DFT results

free-standing (100) slab of monoclinic (P21/c) ZrO2 with 6 cation layers, at -3% biaxial strain, bare by r2SCAN on r2SCAN+rVV10 geometries (remark: not checked against measurements) -> surface energy (mean of both faces, relative to the equally strained crystal) 1.8 J m⁻², E_rel (ref. bulk m-phase, P21/c, at zero strain) 580.9 meV per cation, bulk energy difference ΔE (equally strained parent crystal minus unstrained monoclinic P21/c) 85.8 meV per cation, absolute difference in E_vac between the top and bottom surfaces 0.00 eV
vacuum-separated HfO2 (001) slab containing 12 cation planes and constructed from the non-centrosymmetric orthorhombic structure (space group Pca2_1), polar axis c, with 2 H2O taken up on each face and 1 × (H⁺ taken off on the positive face and H⁺ added on the negative face) per 26 Å² cell by PBEsol on r2SCAN+rVV10 geometries (remark: not checked against measurements) -> surface energy (mean of both faces, relative to the crystal and free H2O at 0 K) -0.3 J m⁻², energy with respect to the bulk monoclinic (P21/c) phase and isolated H2O at 0 K 20.9 meV per cation, relative energy of the parent bulk polymorph, referenced to bulk monoclinic P21/c 60.0 meV per cation
unsupported (100) nanosheet comprising 6 cationic layers of antipolar Pbca-Hf0.5Zr0.5O2, indexed on a 10.0 × 5.2 × 5.1 Å cell, Hf and Zr in alternate planes, at -1.5% biaxial strain, bare by one-shot HSE06 on r2SCAN+rVV10 orbitals and geometries (remark: not checked against measurements) -> surface energy (mean of both faces, relative to the equally strained crystal) 1.9 J m⁻², E_rel (ref. bulk m-phase, P21/c, at zero strain) 588.7 meV per cation, bulk energy difference ΔE (equally strained parent crystal minus unstrained monoclinic P21/c) 74.0 meV per cation